Computed values

Compound  Symmetry  Case  Method  Remark  Result
PtPdSi$_{2}$ (platinum palladium silicide)  Pmc2$_{1}$  +1% uniaxial strain along [001]  revTPSS  -  electronic DOS in a window of about ±0.2 eV centered on the Fermi energy 0.245 states/eV per atom
B11 TiAg  P4/nmm  +1.5% uniaxial strain along [001]  DFT-PBEsol  -  electronic DOS in a window of about ±0.2 eV centered on the Fermi energy 0.540 states/eV per atom; ⟨v$_{F}$⟩ 3.294 10⁵ m/s; total energy per atom referenced to zero strain 0.974 meV/atom; uniaxial stress σ (positive in tension) 1.255 GPa
NbBSi2  R3m  on the lattice of NbBGe2  DFT-PBEsol  -  electronic DOS in a window of about ±0.2 eV centered on the Fermi energy 0.375 states/eV per atom; ⟨v$_{F}$⟩ 5.640 10⁵ m/s
Bi2MnFeO6  R3  -  DFT-PBEsol  -  electronic DOS in a window of about ±0.2 eV centered on the Fermi energy 0.409 states/eV per atom; spin polarisation in the vicinity of the Fermi level -96.83 %; maximum local spin moment 3.475 μB
Co$_{2}$ZrSi$_{2}$ (cobalt zirconium silicide)  I4/mmm  -  DFT-PBEsol  -  electronic DOS in a window of about ±0.2 eV centered on the Fermi energy 0.512 states/eV per atom
TiNiSi2  P4/mmm  +1.6% uniaxial strain along [001]  DFT-PBE  -  electronic DOS in a window of about ±0.2 eV centered on the Fermi energy 0.510 states/eV per atom; ⟨v$_{F}$⟩ 4.094 10⁵ m/s; total energy per atom referenced to zero strain 1.983 meV/atom; uniaxial stress σ (positive in tension) 3.014 GPa
HfNb$_{2}$TiSi$_{4}$ (hafnium niobium titanium silicide)  R3m  -  DFT-PBEsol  -  electronic DOS in a window of about ±0.2 eV centered on the Fermi energy 0.626 states/eV per atom
TaW3Ag  Cm  -1% uniaxial strain along [001]  DFT-r2SCAN  doubtful: the average over energy may be far from the value at the Fermi level itself, and can even change the other way  electronic DOS in a window of about ±0.2 eV centered on the Fermi energy 0.619 states/eV per atom
MgCdCu$_{2}$O$_{4}$ (magnesium cadmium copper oxide)  Pm  +2.4% shear strain between [010] and [100]  DFT-PBE  -  electronic DOS in a window of about ±0.2 eV centered on the Fermi energy 0.602 states/eV per atom; spin polarisation in the vicinity of the Fermi level -18.29 %; maximum local spin moment 0.508 μB
WMoO$_{6}$ (tungsten molybdenum oxide)  P4/mmm  at 2.5 GPa  DFT-PBEsol  -  electronic DOS in a window of about ±0.2 eV centered on the Fermi energy 0.090 states/eV per atom
In-Sn compound InSn$_{4}$  Ccce  -  PW91  -  electronic DOS in a window of about ±0.2 eV centered on the Fermi energy 0.523 states/eV per atom
Hf$_{2}$VSe$_{6}$ (hafnium vanadium selenide)  -  nanosheet, -1% biaxial strain in its plane  WC  -  electronic DOS in a window of about ±0.2 eV centered on the Fermi energy 0.512 states/eV per atom; spin polarisation in the vicinity of the Fermi level 82.42 %; maximum local spin moment 1.194 μB
Co3PtSi4  R3  +1.2% shear strain between [0001] and [1-100]  DFT-r2SCAN  -  electronic DOS in a window of about ±0.2 eV centered on the Fermi energy 0.415 states/eV per atom
HfZrSiPd  Pm  -  r2SCAN+rVV10  -  electronic DOS in a window of about ±0.2 eV centered on the Fermi energy 0.680 states/eV per atom
RbZrBr$_{3}$ (rubidium zirconium bromide)  P6$_{3}$/mmc  -  AM05  -  electronic DOS in a window of about ±0.2 eV centered on the Fermi energy 0.476 states/eV per atom
rhombohedral Sb  -  -2% biaxial strain in the (0001) plane  DFT (LDA)  doubtful  electronic DOS in a window of about ±0.2 eV centered on the Fermi energy 0.146 states/eV per atom